Calculated properties

compound; symmetry; system; method; remark; result
adsorbed magnesium cluster of 6 atoms on single-layer MoTe2; -; unreacted with the surface; HSE06+D3(BJ)//r²SCAN+rVV10; "the same calculation in r2SCAN+rVV10 missed its lab check; the program warned about an electronic state"; total energy difference, heaped or upright configuration minus flat-lying configuration 0.13 eV
solid Re(C5H4NO)(CO)4 (C5H4NO has SMILES [O-]C=C1C=CC=N1); -; molecular crystal, space group P21/c, 4 formula units per primitive cell; r²SCAN-D4//rev-vdW-DF2; "the same calculation in rev-vdW-DF2 missed its lab check on differences between like compounds; a free molecule wasn't fully relaxed"; "static energy of sublimation ΔE_sub, phonons and molecular vibrations excluded 92.4 kJ mol⁻¹; ΔH_sub(298 K) 87.4 kJ mol⁻¹; D4 dispersion contribution to the static sublimation energy 58.5 kJ mol⁻¹"
reaction Al(CH3CH(CH2)CH3)2* + Ni(tmeda)Cl2* → Al(CH3CH(CH2)CH3)2Cl* + Ni(tmeda)Cl* on Al/Ni-terminated NiAl(110); -; tmeda: tetramethylethylenediamine; RPBE//rev-vdW-DF2; "the path may rise further; only an estimate, as no saddle converged; further bonds break past the saddle"; activation barrier from reactants adsorbed at infinite separation 0.67 eV
a free-standing (101) film of 6 cation layers cut from polar orthorhombic (Pmn21) HfO2; -; indexed on a 3.4 × 5.1 × 3.8 Å cell, with 2 H2O taken up on each face per 26 Å² cell, faces named by its polarization as cut; LDA on r²SCAN+rVV10 geometries; "not checked against measurements; the film left that phase as it relaxed, and what it became depends on the search; sensitive to the arrangement of H"; E_vac at the face with positive polarisation charge referenced to E_vac at the face with negative polarisation charge 0.09 eV
sapphire (Al2O3); -; Mo substitutional on Al, charge 0, spin 3/2, about C3 symmetry, nucleus: Al with 6 O at 1.84 to 1.98 Å, 3.53 Å from the atom with the most spin, mean of 3 alike; HSE06; the isotropic part lacks core polarization; "smallest-magnitude principal component of A(²⁷Al) 3.58 MHz; intermediate-magnitude principal component of A(²⁷Al) 3.67 MHz; principal ²⁷Al hyperfine coupling of largest magnitude 5.45 MHz"
CHCF adsorbed on the Ir(100) surface; -; -; RPBE//rev-vdW-DF2; the same calculation in rev-vdW-DF2 missed its lab check on binding energies; "free energy of adsorption with harmonic vibrational contributions at 200 °C and 10 Pa -2.32 eV; free energy of adsorption with harmonic vibrational contributions at 300 °C and 10 Pa -2.05 eV; free energy of adsorption with harmonic vibrational contributions at 400 °C and 10 Pa -1.78 eV"
interstitial O in amorphous In-Zn-O with an In/Zn atomic ratio of 1/2; -; at a site where it rests at charge 0 as a peroxide ion, with O bonded to In at 2.18 Å, In at 2.23 Å, In at 2.32 Å, and O bonded to Zn at 2.02 Å, Zn at 2.05 Å, Zn at 2.27 Å; HSE06 (relaxed in HSE06); "a learned potential made the glass; not checked against measurements, and a related check on crystals missed; one site in one model; a lower form exists; includes a lasting rearrangement of the glass; a lower form of another sort isn't counted"; "(2-/-) charge transition level below the CBM 1.02 eV; (2-/-) charge transition level above the VBM 0.99 eV"
LaCl3 (10-10); -; reaction La* + N2H4(g) → La(N2H4)* at a top La atom (originally bonded to 8 Cl), 1.96 nm² cell; HSE06-D3(BJ)//r²SCAN+rVV10; not checked against measurements; ΔE_rxn for the ligand-uptake step -1.23 eV
amorphous InGaZnO4 (cooled at 3 K/ps); -; "Ga atom (bonded to 4 O; 3.22 Å from the defect) at an O vacancy with one H 2.3 Å away (charge -1; as H on metal; the missing O was bonded to 2 In and 1 Ga; the metals nearest to the vacant site are Ga at 1.4 Å, In at 1.8 Å, In at 2.2 Å, Ga at 3.3 Å and Zn at 3.5 Å)"; r2SCAN; "not checked against measurements; a learned potential made the glass; metals trap two of the electrons, and in HSE06 such forms are almost never as stable as charge +1; without the cell's charged background, about 0.2 eV higher per unit of positive charge; with the core hole its sign may differ"; "initial-state ΔBE(Ga 1s) vs. the Ga mean in the defect-free film -0.04 eV; initial-state Ga 1s core-level shift (CLS) from the same atom's binding energy in the pristine structure -0.10 eV"
reconstructed NH2,NH-terminated amorphous Si3N4 after addition of HF at 5.2 per nm²; -; recoil ejection of NH3 from the surface, kick along the outward normal to the group NH3 as a whole, which has no covalent bonds to the surface and whose N lies 2.21 Å below the highest atom, 1.16 nm² cell at 0 K; r2SCAN; a learned potential made the glass; "mean N-H bond length within the group before the kick 1.02 Å; N-H distance at its nearest contact with the surface (before the kick) 2.05 Å; net charge of the group from Bader analysis before the impulse 0.04 e; QTAIM charge of the kicked N atom prior to the kick -1.25 e"
homogeneous gas-phase protolytic reaction between AlH(CH3)F and HF producing AlHF2 and CH4; -; -; ωB97X-D3(BJ); -; "d(Al-C) for the reacting bond of reactant 1 1.94 Å; Mayer bond order of the reacting Al-C bond in the first reactant 1.09; q(Al) (Hirshfeld, reactant 1) 0.63 e; length of the hydrogen–fluorine bond that reacts in the second reactant 0.93 Å; MBO of the reacting H–F bond in reactant 2 0.97"
rs-Al0.75Sc0.25N with 8.33 cation% Ca and 8.33 cation% Hf; -; stress-free, one quasi-random Al28Sc12Hf4Ca4N48 cell; PBEsol; the same calculation in r2SCAN+rVV10 missed its lab check; energy above the wurtzite phase 30.2 meV per formula unit
amorphous indium-gallium oxide (2:1 In:Ga); -; "In atom (bonded to 5 O and 1 H; to 5 O without the defect; 1.98 Å from the defect) at interstitial H (charge -1; as H on metal; nearest metals In at 1.8 Å, In at 2.0 Å, In at 3.0 Å, In at 3.4 Å and Ga at 3.5 Å)"; r2SCAN; "not checked against measurements; a learned potential made the glass; usually not the lowest form at this charge; includes a lasting rearrangement of the glass; without the cell's charged background, about 0.2 eV higher per unit of positive charge; with the core hole its sign may differ"; "initial-state ΔBE(In 1s) vs. the In mean in the defect-free film 0.11 eV; initial-state In 1s core-level shift (CLS) from the same atom's binding energy in the pristine structure 0.24 eV"
NbC; Fm-3m; Mn migration by the interstitial mechanism; r2SCAN; -; "net Bader charge of the Mn atom in the transition state 0.38 e; local magnetic moment on Mn in the transition state 0 μ_B; relaxation volume ΔV_rel at the transition state 16.3 Å3; shortest Mn-C interatomic distance at the saddle point 1.83 Å; shortest Mn-Nb interatomic distance at the saddle point 1.97 Å"
a-In–Ga–Zn–O with cation ratio In:Ga:Zn = 1:4:1; -; "In atom (neighbours O at 2.09, 2.11, 2.15, 2.23 and 2.25 Å; nearest metal Zn at 3.19 Å; 4.91 Å from the defect) at an O vacancy holding one H (charge 0; as H on metal; the missing O was bonded to 1 In and 2 Ga; nearest metals Ga at 1.7 Å, Ga at 1.9 Å, In at 2.4 Å, Ga at 3.4 Å and Zn at 3.5 Å)"; HSE06 on r²SCAN geometries; "a learned potential made the glass; it may ionize in a larger cell; this form is never the stable one in HSE06"; "s-orbital spin population in the atom's PAW sphere 0.007 electrons; atomic p spin population (PAW sphere) 0.002 electrons; d-orbital spin population in the atom's PAW sphere 0.002 electrons"
aqueous oxidation of the Si-P bond of SiH2(OH)-PH2 (a cluster model of phosphorus-doped silicon) by H2SO5; -; 3 further explicit waters, etchant at 1 mol/L, its parts already together, multistep oxidation; PBE0-D3(BJ)/SMD//B3LYP-D4; this method missed its lab check; "G(reactant complex) − G(separated reactants) at 25 °C 12.3 kJ mol⁻¹; Gibbs energy of the first transition state relative to the separated reactants (P-O forms, O-O breaks and H transfer, 25 °C) 65.0 kJ/mol; Gibbs energy of the first intermediate relative to the separated reactants (with the bond whole after the oxidant has split, 25 °C) -317.1 kJ/mol; Gibbs energy of the second intermediate relative to the separated reactants (with the bond whole after the oxidant has split, 25 °C) -334.1 kJ/mol; ΔG(TS3) vs. separated reactants (Si–O formation, H transfer, 25 °C) -318.2 kJ mol⁻¹; Gibbs energy of the third intermediate relative to the separated reactants (adduct after the oxidant has split, 25 °C) -337.7 kJ/mol"
O vacancy in the vicinity of the a-HfO2/a-La2O3 interface; -; 5.2 Å into the amorphous HfO2 from interface 2, at a site bonded to 3 Hf, Fermi level at the VBM of amorphous La2O3, against O2 molecules; r2SCAN; "one site in one model; includes a wider rearrangement of the stack; not checked against measurements"; formation energy, charge state +1 3.76 eV
the reaction TiI4* + SiI3* → TiI3* + SiI4* on Si-terminated C49-TiSi2(021) (axes a < c < b); -; -; rev-vdW-DF2; "this method puts whole depositions too far uphill; the surface itself rearranges; an adsorbate has partly split"; ΔrE for separately adsorbed species 1.29 eV
nitrogen vacancy near the interface of (0001)-oriented GaN with Al2O3; -; 6.2 Å into the GaN from interface 2, the N face, (000-1), of GaN against Al2O3; TASK; "one site in one model; the same calculation in HSE06 missed its lab check"; "trap energy ET − EV for the +1/0 transition, with respect to the GaN valence band 2.57 eV; trap energy ET − EV for the 0/-1 transition, with respect to the GaN valence band 2.66 eV"
reaction SiH3N(CH3)2* → N(CH3)2* + SiH3* on Si-terminated tetragonal MoSi2(112) precovered with 8.1 CO per nm²; -; 1.24 nm² cell; RPBE//rev-vdW-DF2; "the layer has a lower arrangement that the search missed; the surface itself rearranges; counts from the reactant's rearranged layer; the top may be too high, as its layer is in a higher form than the reactant's; may include a further rebuilding of the surface"; transition-state energy relative to the gas-phase reactant 3.87 eV
Ru; P63/mmc; Ti_Ru-H_i pair, 96-site supercell, 4.28 Å apart, sharing 1 host neighbour, H beside 6 Ru; r2SCAN; -; shortest hydrogen-ruthenium distance 1.92 Å
one F atom replacing one O atom in amorphous Ga-Zn oxide (Ga:Zn atomic ratio 1:1); -; at an O site originally bonded to Ga at 1.85 Å, Ga at 1.86 Å, Ga at 1.87 Å, Fermi level at the conduction band minimum, against ½F2 and ½O2; HSE06 (relaxed in HSE06); "a learned potential made the glass; not checked against measurements; one site in one model"; formation energy of the defect in the +1 charge state 0.13 eV
InP; F-43m; Ni on In's site at the In core of the perfect 60° dislocation, Burgers vector 1/2⟨110⟩, line along ⟨110⟩, glide plane (111), core structure: glide set, with a 5/7 ring and a single period, one defect per 16.7 Å of line; HSE06 on r²SCAN geometries; not checked against measurements; "equilibrium charge state q at the dislocation core for EF = E_VBM + Eg/2 0.00 e; thermodynamically stable defect charge state in bulk, midgap Fermi level -1 e; charge transition level ε(0/-1) at the dislocation core, relative to the bulk VBM 0.80 eV; charge transition level ε(-1/-2) at the dislocation core, relative to the bulk VBM 1.17 eV; charge transition level ε(0/-1) in the bulk, relative to the VBM 0.23 eV"
Ta2N; P-31m; Ar at an interstitial site, another low site, Ar next to 6 Ta and 8 N, 2.16 Å from the nearest ideal Ta site; PBEsol on rescaled r²SCAN geometries; "not checked against measurements; the lowest interstitial has a host atom off its site, which may take a high barrier to reach"; energy relative to r2SCAN's most stable site (Ar next to 6 Ta and 6 N, host Ta displaced off the lattice sites), without zero-point energy 0.25 eV